Computed values

Crystal & Space group & Functional & Remark & Result \\
\hline
Ni2TiSi2 & I4/mmm, no. 139 & r2SCAN+SOC & - & DOS near EF (about ±0.2 eV) 0.724 states/eV per atom \\
GaMnLa & P4/nmm, no. 129 & PBEsol+SOC & not the ground state & DOS near EF (about ±0.2 eV) 0.926 states/eV per atom; maximum site-projected spin moment 2.543 μ_B; largest orbital moment magnitude on any atom 0.004 μ_B \\